Calculations on a Ta atom (in Cl4Ta; bonded to 4 Cl, and to 3 Ir of the surface) of the adsorbed product of the step TaCl5 → TaCl4* + Cl* on bare Ir(111) surface (surface coverage 0.98 nm⁻²) with r2SCAN+rVV10 (remark: the product may have lower forms) yield a shortest Ta–Cl bond of 2.29 Å, a longest Ta–Cl bond length of 2.44 Å, a shortest adsorbate–surface Ta–Ir distance of 2.39 Å, a longest Ta–Ir bond length to the surface of 3.21 Å and a Δz above the uppermost heavy atom of the adsorbate-free surface of 2.3 Å. With r2SCAN+rVV10, we obtain for a Ta atom (bonded to 5 Cl, and to O of the surface) of intact adsorbed TaCl5 on α-cristobalite SiO2(101) with 4.9 Q³ silanols/nm² (surface coverage 0.61 nm⁻²) a shortest Ta–Cl bond of 2.25 Å, a longest Ta–Cl bond length of 2.36 Å, a Ta–O(surf) bond length of 2.27 Å and a Δz above the uppermost heavy atom of the adsorbate-free surface of 1.9 Å. With r2SCAN+rVV10, we obtain for a Ta atom (bonded to 5 Cl, and to N of the surface) of intact adsorbed TaCl5 on amorphous Si3N4 with 4.3 NH2 and 4.3 NH per nm² (coverage 0.86 per nm²) (remark: one small patch, and a learned potential made the glass; the surface is metastable, as it has a lower form; a bond of the surface opens) a shortest Ta–Cl bond of 2.31 Å, a longest Ta–Cl bond length of 2.45 Å, a Ta–N(surf) bond length of 2.02 Å and a Δz above the uppermost heavy atom of the adsorbate-free surface of 0.9 Å. With r2SCAN+rVV10, we obtain for a Ta atom (bonded to 5 Cl, and to 3 O of the surface) of intact adsorbed TaCl5 on bare α-Al2O3(0001) (coverage 0.73 per nm²) a shortest Ta–Cl bond of 2.36 Å, a longest Ta–Cl bond length of 2.61 Å, a shortest adsorbate–surface Ta–O distance of 2.12 Å, a longest Ta–O bond length to the surface of 2.35 Å and a Δz above the uppermost heavy atom of the adsorbate-free surface of 1.7 Å.